Simulation summary

DFT-PBEsol gives a film, in (100) orientation, of VO<sub>2</sub> (about 11 Å thick, with sulfur in place of the outermost oxygen) a density of states within about 0.2 eV of the Fermi level of 0.486 states/eV per atom, a spin polarisation near the Fermi level of 69.34 % and a largest spin moment on one atom of 0.983 μB.
DFT-PBE predicts that rhombohedral ZnSnN<sub>2</sub> [R3m] has a volume of 14.1 Å³ per atom.
DFT (r2SCAN) gives zinc at the cadmium position (Zn<sub>Cd</sub>) in monoclinic Cd<sub>2</sub>Sn<sub>2</sub>AsP<sub>3</sub> [C2] (sublattice concentration 1/8) a substitution energy of -0.20 eV.
PBE+D3(BJ) predicts that an atomically thin sheet of hexagonal InS [P6<sub>3</sub>/mmc] (1 layer thick) has an electron effective mass of 0.25 electron masses.